Simulation summary

Formula; Symmetry; System; Functional; Remark; Top optical phonon [cm⁻¹]
Au5Cu; P4/mmm; -; PET-OMAD-S (machine-learned potential); without LO-TO splitting; 196
CaCdBa2Se4; P2/m; -; DFT (r2SCAN); without LO-TO splitting; 203
Ga4NP2Sb; P3m1; -; hybrid DFT (HSE06); without LO-TO splitting; 615
NiCoO2; R-3m; +3.6% biaxial strain in the (0001) plane; rigid-ion Morse (force field); without LO-TO splitting; 792